Computed values

Si-I, Nb_Si defect, charge -1, spin 1, about Td symmetry, nucleus: Si with 4 Si at 2.34 to 2.36 Å, 3.89 Å from the atom with the most spin, mean of 12 alike by r2SCAN on HSE06 geometries -> integrated spin magnetization in the atom's Voronoi volume 0.018 electrons